DFT results

r²SCAN+rVV10 gives Ba3 Cl2 O5 W1 [Imm2, no. 44] a theoretical V(dE_g/dV) of 1.73 eV, a band gap pressure coefficient of -39.3 meV per GPa and a theoretical change in the minimum direct gap per unit volumetric strain of 1.73 eV.
r²SCAN+rVV10 predicts that Rb2 S3 Zr1 [Cmcm, no. 63] has a theoretical V(dE_g/dV) of 1.78 eV, a band gap pressure coefficient of -67.4 meV per GPa and a theoretical change in the minimum direct gap per unit volumetric strain of 1.78 eV.
r2SCAN predicts that K1 Mo2 O9 Ta1 [Cm, no. 8] has a theoretical V(dE_g/dV) of 1.18 eV, a band gap pressure coefficient of -14.8 meV per GPa and a theoretical change in the minimum direct gap per unit volumetric strain of 4.00 eV.